* intermediate (IM) on the aqueous-phase pathway for Sn–O bond breaking by H3PO4 in the SnF3-OSn(OH)3 cluster model of SnO2, 3 further explicit waters, etchant at 1 mol/L, a path on which the metal first binds the new group; at this point: with the bond whole and a new group other than water on the metal: B3LYP-D4/C-PCM Sn-O distance (bond to the leaving group) 2.091 Å
* the second intermediate in the aqueous cleavage of the Sn-O bond of Sn(OH)2F-OSn(OH)3 (a cluster model of SnO2) by H2O2 (keeping its O-O bond), 3 further explicit waters, etchant at 1 mol/L, a path on which the metal first binds the new group; at this point: with the bond whole and a new group other than water on the metal: B3LYP-D4/C-PCM Sn-O distance (bond to the leaving group) 2.095 Å
* INT3 of Sn-O bond cleavage in the Sn(OH)3-OSn(OH)3 cluster model of SnO2 by H3PO4 in aqueous solution, no further explicit waters, etchant at 1 mol/L, a path on which the metal first binds the new group; at this point: with the bond whole and a new group other than water on the metal: B3LYP-D4/C-PCM Sn-O distance (bond to the leaving group) 2.225 Å
* second transition state in the aqueous cleavage of the Sn-O bond of SnF3-OSi(OH)3 (a cluster model of a silicate of Sn) by HF with H3O⁺, 3 further explicit waters, etchant at 1 mol/L, its parts already together, a path on which the metal first binds the new group; at this point: H transfer: B3LYP-D4/C-PCM Sn-O distance (bond to the leaving group) 2.109 Å, magnitude of the imaginary frequency 545 cm-1